DFT results

Within r2SCAN, vacancy-mediated Mg diffusion on the Ga sublattice in wurtzite GaN (path: the lowest for long-range travel within one plane, charge -4) (remark: the pair may not be bound; a rival form or path lies close; not checked against measurements) is found to have a migration volume ΔVm = ∂Em/∂P of -2.4 Å³, a slope of migration energy vs. tensile biaxial strain in the (001) plane of 55 meV/%, a lower limit over orientations of the slope of hopping barrier versus tensile strain, uniaxial loading along [100] of -52 meV/% and a maximum strain derivative of the migration barrier over orientations, uniaxial stress along [100] (tensile strain positive) of 122 meV/%.
Within PBEsol, interstitial Zr diffusion in baddeleyite-type HfO2 (path: the lowest for long-range travel along one line, charge +4) (remark: a rival form or path lies close; not checked against measurements) is found to have a migration volume ΔVm = ∂Em/∂P of 8.8 Å³, a slope of migration energy vs. tensile biaxial strain in the (001) plane of 38 meV/% and a slope of the hopping barrier versus tensile strain for uniaxial loading along [100] of -76 meV/%.
Interstitial Ar diffusion in ordered Hf0.5Zr0.5O2 (space group Pc, No. 7) (an ordered alloy, path: the lowest for long-range travel along one line, charge 0) was studied in r2SCAN (remark: depends on the cell's size; a rival form or path lies close; not checked against measurements), where its migration volume ΔVm = ∂Em/∂P equals -0.1 Å³, its slope of migration energy vs. tensile biaxial strain in the (001) plane equals 111 meV/% and its slope of the hopping barrier versus tensile strain for uniaxial loading along [100] equals 65 meV/%.
Within PBEsol, interstitial Ga diffusion in monoclinic ZrO2 (path: the lowest for long-range travel along one line, charge +1) (remark: a rival form or path lies close; not checked against measurements) is found to have a migration volume ΔVm = ∂Em/∂P of 9.9 Å³, a slope of migration energy vs. tensile biaxial strain in the (001) plane of 11 meV/% and a slope of the hopping barrier versus tensile strain for uniaxial loading along [100] of 47 meV/%.
Interstitial K diffusion in zinc-blende Si0.5Ge0.5 (an ordered alloy, path: the lowest for long-range travel, charge +1) was studied in HSE06 (remark: a rival form or path lies close; not checked against measurements), where its migration volume ΔVm = ∂Em/∂P equals 3.5 Å³, its slope of migration energy vs. tensile biaxial strain in the (001) plane equals -24 meV/%, its lower limit over orientations of the slope of hopping barrier versus tensile strain, uniaxial loading along [110] equals -79 meV/% and its maximum strain derivative of the migration barrier over orientations, uniaxial stress along [110] (tensile strain positive) equals 56 meV/%.
Interstitial Ni diffusion in diamond-cubic Ge (space group Fd-3m, No. 227) (path: the lowest for long-range travel, charge 0) was studied in r2SCAN (remark: an unconfirmed saddle; this method missed its lab check), where its migration volume ΔVm = ∂Em/∂P equals -2.6 Å³, its dE_m/dε for in-plane biaxial strain, (001) plane (ε > 0 in tension, min. over orientations) equals 11 meV/%, its strain derivative of the migration barrier for biaxial strain in the (001) plane (tensile positive), maximum over orientations equals 23 meV/%, its lower limit over orientations of the slope of hopping barrier versus tensile strain, uniaxial loading along [110] equals 1 meV/% and its maximum strain derivative of the migration barrier over orientations, uniaxial stress along [110] (tensile strain positive) equals 22 meV/%.
Within r2SCAN, vacancy-mediated Nb diffusion on the Ru sublattice in hcp Ru (path: the lowest for long-range travel) (remark: a rival form or path lies close; the same calculation in PBEsol missed its lab check) is found to have a migration volume ΔVm = ∂Em/∂P of 3.0 Å³, a slope of migration energy vs. tensile biaxial strain in the (001) plane of -80 meV/%, a lower limit over orientations of the slope of hopping barrier versus tensile strain, uniaxial loading along [100] of -67 meV/% and a maximum strain derivative of the migration barrier over orientations, uniaxial stress along [100] (tensile strain positive) of 25 meV/%.
Vacancy-mediated F diffusion on the O sublattice in rutile GeO2 (space group P42/mnm, No. 136) (path: the lowest for long-range travel along one line, charge +3) was studied in PBEsol (remark: the pair may not be bound; a rival form or path lies close; not checked against measurements), where its migration volume ΔVm = ∂Em/∂P equals 1.6 Å³, its slope of migration energy vs. tensile biaxial strain in the (001) plane equals 43 meV/%, its lower limit over orientations of the slope of hopping barrier versus tensile strain, uniaxial loading along [100] equals -10 meV/% and its maximum strain derivative of the migration barrier over orientations, uniaxial stress along [100] (tensile strain positive) equals 31 meV/%.
Interstitial Li diffusion in zinc-blende InP (space group F-43m, No. 216) (path: the lowest for long-range travel, charge +1) was studied in PBEsol (remark: the same calculation in r2SCAN missed its lab check), where its migration volume ΔVm = ∂Em/∂P equals 1.4 Å³, its slope of migration energy vs. tensile biaxial strain in the (001) plane equals -5 meV/%, its lower limit over orientations of the slope of hopping barrier versus tensile strain, uniaxial loading along [110] equals -9 meV/% and its maximum strain derivative of the migration barrier over orientations, uniaxial stress along [110] (tensile strain positive) equals 3 meV/%.
Interstitial P diffusion in 4H-SiC (path: the lowest for long-range travel within one plane, charge +3) was studied in r2SCAN (remark: a rival form or path lies close; not checked against measurements), where its migration volume ΔVm = ∂Em/∂P equals -11.2 Å³, its slope of migration energy vs. tensile biaxial strain in the (001) plane equals 278 meV/%, its lower limit over orientations of the slope of hopping barrier versus tensile strain, uniaxial loading along [100] equals 89 meV/% and its maximum strain derivative of the migration barrier over orientations, uniaxial stress along [100] (tensile strain positive) equals 152 meV/%.
Vacancy-mediated Zn diffusion on the Al sublattice in fcc Al (path: the lowest for long-range travel) was studied in r2SCAN (remark: a rival form or path lies close; the same calculation in PBEsol missed its lab check), where its migration volume ΔVm = ∂Em/∂P equals 3.4 Å³, its dE_m/dε for in-plane biaxial strain, (111) plane (ε > 0 in tension, min. over orientations) equals -30 meV/%, its strain derivative of the migration barrier for biaxial strain in the (111) plane (tensile positive), maximum over orientations equals -15 meV/%, its lower limit over orientations of the slope of hopping barrier versus tensile strain, uniaxial loading along [100] equals -49 meV/% and its maximum strain derivative of the migration barrier over orientations, uniaxial stress along [100] (tensile strain positive) equals 15 meV/%.
Within HSE06, interstitial F diffusion in zircon-type ZrSiO4 (path: the lowest for long-range travel along one line, charge -1) (remark: a rival form or path lies close; not checked against measurements) is found to have a migration volume ΔVm = ∂Em/∂P of -0.5 Å³, a slope of migration energy vs. tensile biaxial strain in the (001) plane of 47 meV/%, a lower limit over orientations of the slope of hopping barrier versus tensile strain, uniaxial loading along [100] of 0 meV/% and a maximum strain derivative of the migration barrier over orientations, uniaxial stress along [100] (tensile strain positive) of 45 meV/%.
Interstitial Na diffusion in cubic diamond (C) (path: the lowest for long-range travel, charge +1) was studied in HSE06 (remark: the same calculation in r2SCAN missed its lab check), where its migration volume ΔVm = ∂Em/∂P equals 0.9 Å³, its slope of migration energy vs. tensile biaxial strain in the (001) plane equals -49 meV/%, its lower limit over orientations of the slope of hopping barrier versus tensile strain, uniaxial loading along [110] equals -181 meV/% and its maximum strain derivative of the migration barrier over orientations, uniaxial stress along [110] (tensile strain positive) equals 132 meV/%.
Interstitial Mn diffusion in bixbyite In2O3 (space group Ia-3, No. 206) (path: the lowest for long-range travel, charge +3) was studied in PBEsol (remark: depends on the cell's size; a rival form or path lies close; not checked against measurements), where its migration volume ΔVm = ∂Em/∂P equals 5.3 Å³.
Interstitial O diffusion in Rh (space group Fm-3m, No. 225) (path: the lowest for long-range travel) was studied in PBEsol (remark: this method missed its lab check), where its migration volume ΔVm = ∂Em/∂P equals 0.6 Å³, its dE_m/dε for in-plane biaxial strain, (111) plane (ε > 0 in tension, min. over orientations) equals -138 meV/%, its strain derivative of the migration barrier for biaxial strain in the (111) plane (tensile positive), maximum over orientations equals 24 meV/% and its slope of the hopping barrier versus tensile strain for uniaxial loading along [100] equals -4 meV/%.
Within PBEsol, interstitial Ge diffusion in CuAu-type In0.5Ga0.5As (an ordered alloy, path: the lowest for long-range travel within one plane, charge +2) (remark: a rival form or path lies close; not checked against measurements) is found to have a migration volume ΔVm = ∂Em/∂P of 1.2 Å³, a slope of migration energy vs. tensile biaxial strain in the (001) plane of -32 meV/%, a min. dE_m/dε over orientations (uniaxial stress ∥ [100], tetragonal cell, tensile ε > 0) of -70 meV/% and a highest slope of migration energy versus tensile strain among orientations, uniaxial stress along [100] (tetragonal axes) of 41 meV/%.
Within r2SCAN, vacancy-mediated Ru diffusion on the Co sublattice in fluorite-type CoSi2 (space group Fm-3m, No. 225) (path: the lowest for long-range travel) (remark: a rival form or path lies close; not checked against measurements) is found to have a migration volume ΔVm = ∂Em/∂P of 5.6 Å³, a dE_m/dε for in-plane biaxial strain, (001) plane (ε > 0 in tension, min. over orientations) of -240 meV/%, a strain derivative of the migration barrier for biaxial strain in the (001) plane (tensile positive), maximum over orientations of 75 meV/%, a lower limit over orientations of the slope of hopping barrier versus tensile strain, uniaxial loading along [100] of -98 meV/% and a maximum strain derivative of the migration barrier over orientations, uniaxial stress along [100] (tensile strain positive) of 99 meV/%.
Interstitial Si diffusion in zinc-blende GaP (space group F-43m, No. 216) (path: the lowest for long-range travel, charge 0) was studied in PBEsol (remark: a rival form or path lies close; not checked against measurements), where its migration volume ΔVm = ∂Em/∂P equals -4.6 Å³, its dE_m/dε for in-plane biaxial strain, (001) plane (ε > 0 in tension, min. over orientations) equals 6 meV/%, its strain derivative of the migration barrier for biaxial strain in the (001) plane (tensile positive), maximum over orientations equals 70 meV/%, its lower limit over orientations of the slope of hopping barrier versus tensile strain, uniaxial loading along [110] equals -7 meV/% and its maximum strain derivative of the migration barrier over orientations, uniaxial stress along [110] (tensile strain positive) equals 49 meV/%.
Interstitial Cr diffusion in ZnGaInO4 (space group P2/m, No. 10) (with its cations ordered, path: the lowest for long-range travel along one line, charge +3) was studied in r2SCAN (remark: depends on the cell's size; a rival form or path lies close; not checked against measurements), where its migration volume ΔVm = ∂Em/∂P equals -1.5 Å³.
Interstitial Cr diffusion in wurtzite AlN (path: the lowest for long-range travel within one plane, charge +3) was studied in PBEsol (remark: a rival form or path lies close; not checked against measurements), where its migration volume ΔVm = ∂Em/∂P equals 4.4 Å³.
Vacancy-mediated Al diffusion on the W sublattice in W (space group Im-3m, No. 229) (path: the lowest for long-range travel) was studied in r2SCAN (remark: the same calculation in PBEsol missed its lab check), where its migration volume ΔVm = ∂Em/∂P equals 1.0 Å³, its dE_m/dε for in-plane biaxial strain, (110) plane (ε > 0 in tension, min. over orientations) equals -83 meV/%, its strain derivative of the migration barrier for biaxial strain in the (110) plane (tensile positive), maximum over orientations equals 45 meV/%, its lower limit over orientations of the slope of hopping barrier versus tensile strain, uniaxial loading along [100] equals -13 meV/% and its maximum strain derivative of the migration barrier over orientations, uniaxial stress along [100] (tensile strain positive) equals -3 meV/%.
Within PBEsol, vacancy-mediated Al diffusion on the Si sublattice in diamond cubic Si (path: the lowest for long-range travel, charge 0) (remark: the same calculation in r2SCAN missed its lab check) is found to have a migration volume ΔVm = ∂Em/∂P of 2.5 Å³, a dE_m/dε for in-plane biaxial strain, (001) plane (ε > 0 in tension, min. over orientations) of -44 meV/%, a strain derivative of the migration barrier for biaxial strain in the (001) plane (tensile positive), maximum over orientations of 34 meV/%, a lower limit over orientations of the slope of hopping barrier versus tensile strain, uniaxial loading along [110] of -69 meV/% and a maximum strain derivative of the migration barrier over orientations, uniaxial stress along [110] (tensile strain positive) of 32 meV/%.
Interstitial Ga diffusion in sapphire (Al2O3) (path: the lowest for long-range travel, charge +1) was studied in r2SCAN (remark: a rival form or path lies close; not checked against measurements), where its migration volume ΔVm = ∂Em/∂P equals -0.1 Å³, its slope of migration energy vs. tensile biaxial strain in the (001) plane equals -3 meV/%, its lower limit over orientations of the slope of hopping barrier versus tensile strain, uniaxial loading along [100] equals -60 meV/% and its maximum strain derivative of the migration barrier over orientations, uniaxial stress along [100] (tensile strain positive) equals 41 meV/%.
Vacancy-mediated Cl diffusion on the O sublattice in MgO (space group Fm-3m, No. 225) (path: the lowest for long-range travel, charge +3) was studied in PBEsol (remark: a rival form or path lies close; an unconfirmed saddle; not checked against measurements), where its migration volume ΔVm = ∂Em/∂P equals 4.9 Å³, its dE_m/dε for in-plane biaxial strain, (001) plane (ε > 0 in tension, min. over orientations) equals -119 meV/%, its strain derivative of the migration barrier for biaxial strain in the (001) plane (tensile positive), maximum over orientations equals -41 meV/%, its lower limit over orientations of the slope of hopping barrier versus tensile strain, uniaxial loading along [110] equals -163 meV/% and its maximum strain derivative of the migration barrier over orientations, uniaxial stress along [110] (tensile strain positive) equals 51 meV/%.